{"compound": "Zn at the Σ5 symmetric tilt grain boundary on the (210) plane with [001] tilt axis in fcc Cu", "system": "one solute atom per 0.86 nm²", "method": "GGA-PBEsol", "remark": "only its sign in r2SCAN was checked against measurements", "Rice-Wang change in the work of separation per solute atom (negative if embrittling) (solute at its most stable site on either fracture surface) [eV]": -0.20}
{"compound": "Si at the Σ13 (510)[001] symmetric tilt grain boundary in bcc Mo", "system": "one solute atom per 0.76 nm²", "method": "RPBE", "remark": "only its sign in r2SCAN was checked against measurements", "Rice-Wang change in the work of separation per solute atom (negative if embrittling) (solute at its most stable site on either fracture surface) [eV]": -0.66}